DFT results

According to r2SCAN, MnVSn2Se8 (space group #2) (remark: not the ground state) has a magnetic moment of 0.3 μB/atom.